Calculated properties

r2SCAN+U gives cubic molybdenum(III) oxide (Ia-3, No. 206) a site magnetic moment (max.) of 1.77 μ_B and a saturation magnetisation μ_0M_s of 0.00 T.